First-principles data

The reaction Ge* + 2 Al(CH3)3(g) → [2 Al in Ge's place, with 2 CH3 adsorbed]* + Ge(CH3)4(g) at a top Ge atom (originally bonded to 5 O) on adsorbate-free rutile-type GeO₂(110) (1.43 nm² cell) was studied in rev-vdW-DF2//r2SCAN+rVV10 (remark: not checked against measurements; a state may be metastable; sensitive to the slab's thickness), where its energy change of the conversion reaction equals -8.43 eV. Within DFT-PBEsol, Ar randomly substituted for Ir in Ir [Fm-3m] (5.8 per 100 lattice sites) is found to have a calculated density of 21.1 g/cm3 and a ΔV/V_0 vs. the defect-free crystal with equal site count (uncertainty ≥ 0.5 percentage points) of 2.4 %. the cleavage of the Si–N bond by H₃PO₄ in water for the SiF₃-NHCH₃ cluster model of SiCN (3 further explicit waters, etchant at 1 mol/L, associative path) was studied in B3LYP-D4/C-PCM (remark: this method missed its lab check; ωB97M-V's Si-N barriers are far below those from measured etch rates), where its G(top) − G(bottom) at 25 °C for the two points that set the ωB97M-V barrier equals 77.9 kJ/mol. the elementary step acac* + N₂H₄* -> Hacac* + NH₂NH* on the Rh(100) surface (Hacac: acetylacetone (enol), acac: acetylacetonate) was studied in rev-vdW-DF2, where its nitrogen-hydrogen distance in the activated complex (bond being broken) equals 1.59 angstrom, its O–H distance in the transition state, forming bond equals 1.09 angstrom, its magnitude of the TS imaginary frequency with the slab atoms held fixed equals 563 cm^-1, its Bader charge on the adsorbate in the transition state (net) equals -0.65 e and its ΔZPE‡ (forward) equals -0.11 eV.